First-principles data

underdense amorphous InGaZnO4 of density 5.53 g/cm³, Zn atom (bonded to 5 O; 3.64 Å from the defect) at interstitial H (charge -1; as a hydroxyl; nearest metals Ga at 2.4 Å, Zn at 2.5 Å, In at 3.1 Å, Ga at 3.4 Å and Zn at 3.6 Å) by HSE06 on r²SCAN geometries (remark: such values missed their lab check; a learned potential made the glass; metals trap two of the electrons, and in HSE06 such forms are almost never as stable as charge +1; includes a lasting rearrangement of the glass) -> ⁶⁷Zn quadrupolar coupling constant C_Q 25.3 MHz